Computed values

r²SCAN predicts that CeGa2Ni (space group Cmmm, #65) has a max. atomic moment of 0.79 μB, a saturation magnetic polarisation J_s of 0.00 T, a spin polarization ratio at the Fermi energy (absolute value) of 0.0 % and an E(lowest non-FM order) − E(FM) of -4 meV per magnetic atom.